At the DFT (r2SCAN) level, Mn2CoGa (F-43m) (remark: doubtful: the run may have ended in a false, metastable or unconverged electronic or spin state) shows an E_f of -0.2 eV per atom. According to AM05, chalcopyrite copper indium diselenide has an E_f of -0.4 eV per atom. When it is measured, the formation enthalpy is -200 kJ/mol, or -0.52 eV/atom. According to PET-MAD-S 1.6 (machine-learned potential), In4SeS (Amm2) has an E_f of -0.4 eV per atom. According to DFT (r2SCAN), LaCuAuGaGe (Imm2) (m/n superlattice, m = 1, n = 1) has an E_f of -0.6 eV per atom.